CuPtO2 in Pmna / r²SCAN / net magnetic moment 0.00 μB per atom
Mg$_{8}$NbSb$_{3}$N$_{12}$ in No. 3 / r²SCAN / volume 10.7 Å³ per atom
LiFeO$_{2}$ in No. 227 / r2SCAN+U / shear modulus 84 GPa / Young's modulus 210 GPa
ZnAl2 in P-3m1, (0001) surface / r²SCAN / surface energy 0.76 J/m²
TaPt2S4 in C2/m / r2SCAN+rVV10 / volume 21.2 Å³ per atom
PaCo$_{4}$In in No. 216 / r²SCAN / net magnetic moment 0.68 μB per atom
Y$_{2}$Se$_{3}$ in No. 70 / r2SCAN+rVV10 / density 4.81 g/cm³ / energy above competing phases -73 meV/atom / cohesive energy 5.55 eV/atom [observed: density = 5.13 g/cm³]
(001) TiCuAg$_{2}$ surface in No. 129 / r²SCAN / surface energy 0.99 J/m²
Y$_{4}$SiTe$_{3}$ in No. 65 / r²SCAN / net magnetic moment 0.00 μB per atom
La$_{12}$YAl$_{3}$N$_{6}$ in No. 123 / r²SCAN / formation energy -1.03 eV per atom
Lu$_{3}$TaO$_{7}$ in No. 2 / HSE06 / calculated least direct gap 4.86 eV
CoMnTe2 in P-3m1, (10-10) surface / r²SCAN / work function 4.97 eV